Computed values

Within HSE03, a free-standing 2D crystal of ordered SnS₀.₅Se₀.₅ (constrained to the Pb₂SSe lattice) (remark: doubtful: the k-points may have missed a band edge, or a crossing of bands) is found to have a theoretical energy gap of 1.4 eV.